Computed values

Al8Re5 (I4/m)
functional: r²SCAN
net spin moment: 0.0 μB per atom

Ti2CuCs3O6 (P1)
functional: r²SCAN
net spin moment: 0.0 μB per atom

CsNi2SiO7As (R-3)
functional: r²SCAN+U+rVV10
net spin moment: 0.0 μB per atom

ordered In0.8Ga0.2As (I-4)
functional: HSE06
net spin moment: 0.0 μB per atom